DFT (r2SCAN) gives the KBaRhMoO6 (100) surface in F-43m (remark: may be polar) a γ_surf of 1.1 J/m2. DFT (r2SCAN) predicts that the CuMg23Cd7GaO32 (110) surface in Cm has a γ_surf of 1.2 J/m2. DFT (r2SCAN) predicts that the (001) surface of TaMoS4 in Pbcm has a γ_surf of 0.0 J/m2. r2SCAN+rVV10 predicts that the ThAl4C4 (120) surface in I4/m has a γ_surf of 1.9 J/m2. r2SCAN+rVV10 predicts that the calcium dichloride (111) surface in Pa-3 has a γ_surf of 0.4 J/m2. DFT (r2SCAN) gives the (210) surface of Li2NiAl in F-43m (no spin) a γ_surf of 1.1 J/m2. DFT (r2SCAN) gives the (221) surface of B2 HfCo in Pm-3m a γ_surf of 2.5 J/m2. r2SCAN+rVV10 gives the Na2ScInS4 (111) surface in P2/m a γ_surf of 0.5 J/m2. DFT (r2SCAN) predicts that the (001) surface of RaCoAl4 in Pmma (no spin) has a γ_surf of 0.6 J/m2. DFT (PBEsol) gives the (212) surface of Ti6IrSnO in Pmn21 a γ_surf of 1.9 J/m2. DFT (r2SCAN) predicts that the CsBe4P3 (001) surface in P4/mmm (remark: may be polar) has a γ_surf of 1.2 J/m2. DFT (r2SCAN) predicts that the HfW2O6 (110) surface in Pbcn has a γ_surf of 0.6 J/m2.